Calculated properties

Task: estimate the r2SCAN ΔSCF on r2SCAN+rVV10 geometries result for a surface In atom (bonded to 5 O, and to O of the adsorbate; 1.4 Å below the adsorbate-free surface's top heavy atom; one of 2 alike) beside reacted HCOOH (split into CHO2 (on In) and H (on O)) on hydroxylated (111) surface of bixbyite-type In₂O₃ with a bridging OH coverage of 3.4 nm⁻² (coverage 0.56 per nm²) (remark: its calibration, in a metal, may not carry over; other products may be lower).
Answer: binding energy E_b of the indium 3d5/2 level with respect to the vacuum level of the surface without adsorbates (calibrated to one measured line) 448.52 eV

Task: estimate the r2SCAN ΔSCF on r2SCAN+rVV10 geometries result for a surface In atom (bonded to 2 P, and to F and N of the adsorbate; 0.5 Å below the adsorbate-free surface's top heavy atom) beside reacted NF3 (split into N (on In and P), 2 × F (on P) and F (on In)) on bare InP(110) (coverage 0.68 per nm²) (remark: its lab check passed, but had no case like this; its calibration, in a metal, may not carry over; other products may be lower).
Answer: binding energy E_b of the indium 3d5/2 level with respect to the vacuum level of the surface without adsorbates (calibrated to one measured line) 449.35 eV

Task: estimate the PBEsol ΔSCF on r2SCAN+rVV10 geometries result for an In atom (bonded to 3 C, and to 3 Cu of the surface) of intact adsorbed InCp on bare Cu(111) (coverage 1.14 per nm²) (remark: its lab check passed, but had no case like this; its calibration, in a metal, may not carry over).
Answer: BE(In 3d5/2) relative to the Fermi edge with single-line experimental calibration 444.27 eV

Q: What does HSE06 ΔSCF on r2SCAN+rVV10 geometries give for an In atom (bonded to 3 Cl, and to 3 O of the surface) of intact adsorbed InCl3 on pristine (0001) facet of α-phase Al₂O₃ (coverage 0.73 per nm²) (remark: its lab check passed, but had no case like this; its calibration, in a metal, may not carry over)?
A: The binding energy E_b of the indium 3d5/2 level with respect to the vacuum level of the surface without adsorbates (calibrated to one measured line) is 451.28 eV.